DFT results

C4CaN4Se4Zn in P1, no. 1 / DD-r2SCANH with spin-orbit coupling / calculated bandgap: 5.6 eV
Be4Se5Zn in Imm2, no. 44 / HSE / calculated bandgap: 3.3 eV
MgMo3N5Zn in P3m1, no. 156 / r²SCAN / calculated bandgap: 0.0 eV
defect chalcopyrite In2Te4Zn / r²SCAN / calculated bandgap: 1.4 eV; vs lab value: band gap = 1.4 eV (indirect, photoconductivity)
B2Ca3H9Sb in P21, no. 4, non-spin-polarized / r²SCAN / calculated bandgap: 2.1 eV
BaCuSe3Y in Cmcm, no. 63 / r2SCAN+rVV10 / calculated bandgap: 1.2 eV
Ba2Br2O in P-3m1, no. 164 / HSE / calculated bandgap: 4.2 eV
Cu3SeTe2 in Cmcm, no. 63 / r2SCAN+rVV10 / calculated bandgap: 0.0 eV
BPSe4 in I222 / HSE / calculated bandgap: 1.6 eV
K2InBr3 in I4/mmm / HSE / calculated bandgap: 2.6 eV
O3RaTa in Pm-3m, no. 221 / r²SCAN / calculated bandgap: 0.0 eV
AlInTe3 in Cc, no. 9 / HSE / calculated bandgap: 1.6 eV
H2NaRh2 in I4/mmm, no. 139 / r²SCAN / calculated bandgap: 0.0 eV
LiCeON in P4/nmm / HSE / calculated bandgap: 2.2 eV
GeBr in P-3m1 / r2SCAN+rVV10 / calculated bandgap: 0.4 eV
NaI3Br3 in P1 / r²SCAN / calculated bandgap: 1.2 eV
InMg3N in Pm-3m, no. 221 / r²SCAN / calculated bandgap: 0.0 eV
PtW3 in P63/mmc, no. 194 / r²SCAN / calculated bandgap: 0.0 eV
MoO5Te in Ima2, no. 46 / evGW0 / calculated bandgap: 4.4 eV
C6CaLu2 in C2/m, no. 12 / r²SCAN / calculated bandgap: 0.0 eV
Sn6SrY in P4/mmm, no. 123 / GGA-PBE / calculated bandgap: 0.0 eV
Br2Pt2Te in I-4m2, no. 119 / HSE / calculated bandgap: 2.1 eV
Ca2GaMgN3 in Cm, no. 8 / HSE / calculated bandgap: 2.0 eV
Cd3MgSe4 in I-42m, no. 121, start: r²SCAN / GW (G0W0@r2SCAN) / calculated bandgap: 2.3 eV
As2Ca3H4Zn2 in I4/mmm, no. 139 / G0W0 with spin-orbit coupling / calculated bandgap: 1.7 eV
NaO3P in P21, no. 4 / HSE / calculated bandgap: 7.1 eV
BO2Rb in R-3m, no. 166 / HSE / calculated bandgap: 6.0 eV
Ga2Se2Te in Cc, no. 9 / HSE / calculated bandgap: 2.0 eV
PdS2Tl2 in Pbam, no. 55 / HSE / calculated bandgap: 0.6 eV
post-perovskite F3MgNa / r²SCAN / calculated bandgap: 7.9 eV
F4MoO in P21, no. 4 / HSE / calculated bandgap: 5.6 eV
PdPtSi2 in Pmn21, no. 31 / r²SCAN / calculated bandgap: 0.0 eV